{"compound": "MgInAlO4", "space_group": "R3m", "method": "DFT-PBEsol", "electron effective mass m* [m_e]": 0.30}
{"compound": "CdZnAl2Ga2O8", "space_group": "Imm2", "method": "PBEsol+U", "electron effective mass m* [m_e]": 0.27}